Computed values

Ti2Ga2Al (space group P4/m) was studied in r2SCAN, where its Ga quadrupolar coupling constant CQ (absolute value) equals 29.8 MHz and its highest Ga NQR frequency equals 16.3 MHz.
ScPt2Sn (space group Fm-3m) was studied in r2SCAN, where its lightness (L*) equals 73, its a* coordinate in CIELAB color space equals 16, its b* coordinate in CIELAB colour space equals 18 and its CIELAB chroma equals 24.